Crystal & Space group & Case & Functional & Result \\
\hline
monoclinic Sr2Hf3S8 & No. 12 & 6 GPa & rSCAN & theoretical band gap 1.85 eV \\
monoclinic MgZn4Se4Te & No. 8 & - & DFT (PBEsol) & hole mass (harmonic mean over directions) 0.269 m_e; shear modulus (Hill average) 23.95 GPa; Young's modulus (Hill average) 63.08 GPa; Poisson's ratio (Hill average) 0.317; longitudinal speed of sound in a polycrystal 4.224 km/s \\